Simulation summary

yttrium vanadium copper telluride (YVCu2Te4) in P2/m, #10 was studied in PBEsol (remark: without LO-TO splitting), where its highest zone-center phonon frequency equals 206 cm-1.
Within r2SCAN, manganese aluminum silicide (MnAlSi) in I4/mmm, #139 (remark: without LO-TO splitting) is found to have a highest zone-center phonon frequency of 488 cm-1.
C1 Sb1 Zr2 in P63/mmc, #194 was studied in r2SCAN (remark: without LO-TO splitting), where its highest zone-center phonon frequency equals 529 cm-1.
lutetium palladium germanide (Lu2Pd2Ge) in Immm, #71 was studied in MACE-MPA-0 (machine-learned potential) (remark: without LO-TO splitting), where its highest zone-center phonon frequency equals 202 cm-1.